Computed values

Q: What does PBE+D3(BJ) give for a two-dimensional crystal of VSnS3Se (#11) (1 layer thick)?
A: The formation energy is -0.50 eV/atom.

Task: estimate the r²SCAN result for Sn3GeS6Se2 (P1).
Answer: formation energy -0.41 eV/atom

Task: estimate the PBE result for SrPbTiSnO6 (#216).
Answer: formation energy -2.25 eV/atom

Task: estimate the r²SCAN result for LaNiZnSi (#65) (remark: doubtful: it includes the strain energy of another functional's geometry).
Answer: formation energy -0.60 eV/atom

Task: estimate the PBEsol result for Pb10ZnCdTe12 (C2/m).
Answer: formation energy -0.32 eV/atom

Q: What does PET-OMat-S (machine-learned potential) give for AgCuNiSn (F-43m)?
A: The formation energy is 0.00 eV/atom.

Q: What does PBE+D3(BJ) give for MnSnH3 (#63)?
A: The formation energy is 0.17 eV/atom.

Task: estimate the PBE+D4 result for MgCd2Zn3O6 (#8) (remark: doubtful: it includes the strain energy of another functional's geometry).
Answer: formation energy -1.53 eV/atom